Simulation summary

formula  symmetry  system  theory  result  observed
In2Ga2SSe3  R3m  -  PBE+D3(BJ)  a-axis lattice constant 3.852 Å; cell length c 48.47 Å  -
4H-SnS2  P63mc  sheet, 1 layer  HSE06@PBE  electron affinity χ 4.94 eV  SnS2 (P-3m1): electron affinity = 4.16 eV (single crystal, 300 K, slight surface contamination, possible band bending, XPS and IPES)